| Crystal | Symmetry | Case | Method | Remark | Result | measured |
|---|---|---|---|---|---|---|
| NaCsGe₂F₆ | Pm, no. 6 | - | r2SCAN+D3(BJ)-ATM+SOC | - | conduction-band effective mass 0.98 m₀ | - |
| HfAgCsF₆ | P312, no. 149 | - | HSE06 | - | calculated band gap 5.46 eV | - |
| In₂Mg₂O₅ | R3m, no. 160 | - | PBEsol | - | conduction-band effective mass 0.24 m₀ | - |
| SnInCuTe₄ | I4̄, no. 82 | - | r2SCAN | doubtful | conduction-band effective mass 0.51 m₀ | - |
| Fr2Mn2BrCl5 | Amm2 | +2.4% uniaxial strain along [100] | PBEsol | not the ground state; without LO-TO splitting | top zone-centre optical mode 264 cm⁻¹ | - |
| ZnPd₂MgBa | I4̄m2, no. 119 | - | PET-MAD-S 1.6 (machine-learned potential) | - | formation energy -0.59 eV/atom | - |
| Cd3ZnS4 | P3m1 | - | GW (G0W0 from HSE06) | - | calculated band gap 2.62 eV | - |
| TaAsO5 | P4/nmm | -3.6% uniaxial strain along [110] | PBEsol | - | lowest q = 0 optical phonon frequency ν_opt (minus sign if imaginary) -88.79 cm⁻¹; average ε∞ 4.337; directionally averaged long-wavelength refractive index 2.082 | - |
| NaH₂N | P4̄2₁m, no. 113 | (001) biaxial strain, ε = -1.5% | HSE06+D3 | - | unit cell dimension a 4.245 angstrom; mass density 1.716 g/cm³; average nearest-neighbor distance 1.373 angstrom; min. N–1NN distance 1.024 angstrom; first-shell N bond distance (max.) 1.024 angstrom; strain perpendicular to the (001) plane 1.808 % | unstrained NaH2N (Fddd): density = 1.39 g/cm³ (298 K) |
| SnZnCu₂Se₃Te | Cm, no. 8 | (001) biaxial strain, ε = -1.2% | r2SCAN | - | lowest q = 0 optical phonon frequency ν_opt (minus sign if imaginary) 56.10 cm⁻¹ | - |
| CoSc₃ | P6₃/mmc, no. 194 | - | PBEsol+DMFT | - | calculated band gap 0.00 eV | - |
| IrPdSi2 | Pmn21 | - | PET-OMat-S (machine-learned potential) | without LO-TO splitting | top zone-centre optical mode 415 cm⁻¹ | - |